DFT results

At the DFT-LDA level, layered hexagonal (held flat) AlN with Lu on 33.3% of the cation sites (clamped to the wurtzite phase's (0001) plane at +3% biaxial strain, one quasi-random Al32Lu16N48 cell) (remark: the same calculation in HSE06 missed its lab check) shows a calculated electronic band gap (counting any defect levels) of 1.25 eV.